Computed values

crystal, space group, experiment, theory, remark, calculated lowest direct band-gap energy E_dir [eV]
fluorite-type SnO2, "Fm-3m, no. 225", "SnO2 (rutile, P42/mnm): band gap = 3.7 eV (0 K)", WC, doubtful: the gap is so narrow that the bands may be crossed or inverted, 1.450
TlBiTe2, R-3m, -, PBE0, -, 1.051